First-principles data

| crystal | system | method | remark | result |
|---|---|---|---|---|
| initially bare amorphous HfO2 surface with O replaced by 2 Cl (2.5 per nm²) | recoil ejection of HfCl4 from the surface, collective kick of the HfCl4 unit (shared ligands in) along the surface normal, outward, 2 Hf–O and 4 Cl–Hf bonds to the surface, Hf at −2.38 Å relative to the highest atom, 1.19 nm² cell, 0 K | HSE06 on r²SCAN geometries | not checked against measurements; a learned potential made the glass | rigid separation energy of neutral HfCl4 from the surface (no atoms relaxed) 13.97 eV |
| Si(100)(2×1) with H–Si–Si–H dimers after replacement of H by I to a coverage of 3.4 × 10¹⁴ atoms/cm² | recoil ejection of I from the surface, momentum imparted along the outward normal to the topmost atom, I, held to the surface by 1 I-Si bond, 1.18 nm² surface cell at 0 K | r2SCAN | this method missed its lab check on differences between elements' cohesive energies | unrelaxed removal energy of neutral I (all atoms fixed) 3.07 eV |
| initially bare amorphous InGaZnO4, then modified (O replaced by 2 F: 0.9 per nm²) | recoil ejection of GaF from the surface, kick along the outward normal to the group GaF as a whole with ligands that it shared with its neighbours, which has 3 Ga-O, 1 Ga-F and 1 F-In bonds to the surface and whose Ga lies 1.48 Å below the highest atom, 1.16 nm² cell at 0 K | PBEsol on r²SCAN geometries | not checked against measurements; a learned potential made the glass | rigid separation energy of neutral GaF from the surface (no atoms relaxed) 8.79 eV |
| F-covered α-cristobalite SiO2(101) (4.9 F atoms/nm²) | recoil ejection of F from the surface, kick 50° from the outward normal at a random open azimuth to the outermost F, which has 1 F-Si bond to the surface, 1.63 nm² cell at 0 K | RPBE on r²SCAN geometries | not checked against measurements | unrelaxed removal energy of neutral F (all atoms fixed) 6.74 eV |
| clean Mo(110) surface after addition of 7.2 F/nm² | recoil ejection of F from the surface, topmost F, bonded to 3 Mo atoms of the slab, initial velocity along the outward normal, 0.84 nm² supercell, T = 0 K | RPBE on r²SCAN geometries | the same calculation in r2SCAN missed its lab check on differences between elements' cohesive energies | unrelaxed removal energy of neutral F (all atoms fixed) 4.92 eV |
| monolayer of MoS2, then modified (S replaced by 2 O: 2.9 per nm²) | recoil ejection of SO from the surface, recoil group: whole SO, direction: outward normal, S-O bonds to surface: 2, depth of group's S below highest atom: 0.87 Å, cell: 1.40 nm², temperature: 0 K | PBEsol on r²SCAN geometries | not checked against measurements | rigid separation energy of neutral SO from the surface (no atoms relaxed) 3.66 eV |
| rearranged form of bare β-Ga2O3(010), then modified (O replaced by 2 Cl: 0.7 per nm²) | recoil ejection of GaCl from the surface, collective kick of the GaCl unit (shared ligands in) along the surface normal, outward, 3 Ga–O and 1 Cl–Ga bonds to the surface, Ga at −0.93 Å relative to the highest atom, 1.37 nm² cell, 0 K | HSE06 on r²SCAN geometries | not checked against measurements | rigid separation energy of neutral GaCl from the surface (no atoms relaxed) 7.61 eV |
| bare p(2×2) buckled-dimer (100) surface of germanium modified by adding 9.4 chlorine atoms per square nanometer | recoil ejection of GeCl3 from the surface, GeCl3 recoiling as a unit along the outward normal, bound to the surface by 1 Ge–Ge bond, its Ge initially 1.39 Å below the uppermost atom, 1.28 nm² supercell at 0 K | r²SCAN+rVV10 on r²SCAN geometries | the same calculation in r2SCAN missed its lab check on differences between elements' cohesive energies | rigid separation energy of neutral GeCl3 from the surface (no atoms relaxed) 2.54 eV |
| clean W(110) surface after addition of 21.2 H/nm² | recoil ejection of WH from the surface, WH kicked as a unit along the outward surface normal, shared ligands included, bound by 10 W-W, 3 W-H and 1 H-W bonds, W 1.21 Å below the topmost atom, 0.85 nm² supercell, T = 0 K | PBEsol on r²SCAN geometries | the same calculation in r2SCAN missed its lab check on differences between elements' cohesive energies | rigid separation energy of neutral WH from the surface (no atoms relaxed) 12.69 eV |
| clean GaAs(110) surface after addition of 1.5 Cl/nm² | recoil ejection of AsCl from the surface, recoil group: whole AsCl, direction: outward normal, As-Ga bonds to surface: 3, depth of group's As below highest atom: 1.99 Å, cell: 1.35 nm², temperature: 0 K | PBEsol on r²SCAN geometries | not checked against measurements | rigid separation energy of neutral AsCl from the surface (no atoms relaxed) 4.69 eV |
| 4H-SiC(0001), with one OH on each top Si atom | recoil ejection of Si(OH) from the surface, recoil group: whole Si(OH), direction: outward normal, Si-C bonds to surface: 3, depth of group's Si below highest atom: 2.06 Å, cell: 0.98 nm², temperature: 0 K | RPBE on r²SCAN geometries | not checked against measurements | rigid separation energy of neutral Si(OH) from the surface (no atoms relaxed) 8.93 eV |
| clean TiN(100) surface after addition of 5.6 H/nm² | recoil ejection of TiH from the surface, Ti at z_top − 2.19 Å (z_top = highest atom), TiH kicked as one unit along the outward normal, bonded to the surface via 4 Ti-N and 1 Ti-H, A = 0.71 nm², T = 0 K | r²SCAN+rVV10 on r²SCAN geometries | not checked against measurements | rigid separation energy of neutral TiH from the surface (no atoms relaxed) 8.13 eV |